First-principles data

Formula, Space group, Functional, Result
monoclinic LuHfTaO6, "Pc, #7", r²SCAN, electronic contribution to the dielectric constant 4.50; lowest zone-center optical phonon frequency 79 cm⁻¹; highest zone-centre vibrational frequency including the LO shift 858 cm⁻¹
CsSn2I5, Cmmm, r²SCAN, electronic contribution to the dielectric constant 8.42
triclinic sulfur tetrachloride, "P-1, #2", r²SCAN, electronic contribution to the dielectric constant 3.70
tetragonal RaMgAcTaO6, "P4_2/mmc, #131", r²SCAN, electronic contribution to the dielectric constant 4.27; lowest zone-center optical phonon frequency -52 cm⁻¹; highest zone-centre vibrational frequency including the LO shift 786 cm⁻¹
orthorhombic BaCu2Se2, -, r²SCAN, electronic contribution to the dielectric constant 9.00; lowest zone-center optical phonon frequency 47 cm⁻¹; highest zone-centre vibrational frequency including the LO shift 196 cm⁻¹
perovskite LuGaO3, Pnma, LDA, electronic contribution to the dielectric constant 4.57; lowest zone-center optical phonon frequency 78 cm⁻¹; highest zone-centre vibrational frequency including the LO shift 673 cm⁻¹
tetragonal cadmium indium selenide, "I-42m, #121", r²SCAN, electronic contribution to the dielectric constant 6.81
trigonal AsSeI, "P3m1, #156", r²SCAN, electronic contribution to the dielectric constant 13.50
beta-MnO2, P42/mnm, PBEsol+U, electronic contribution to the dielectric constant 11.51; lowest zone-center optical phonon frequency 98 cm⁻¹; highest zone-centre vibrational frequency including the LO shift 774 cm⁻¹
tetragonal strontium metatantalate, "P4/mmm, #123", r²SCAN, electronic contribution to the dielectric constant 4.71; lowest zone-center optical phonon frequency 64 cm⁻¹; highest zone-centre vibrational frequency including the LO shift 993 cm⁻¹
orthorhombic scandium oxybromide, "Pmmn, #59", r²SCAN, electronic contribution to the dielectric constant 3.82
trigonal Sr4Ta2O9, "P321, #150", HSE, electronic contribution to the dielectric constant 3.53; lowest zone-center optical phonon frequency 69 cm⁻¹; highest zone-centre vibrational frequency including the LO shift 838 cm⁻¹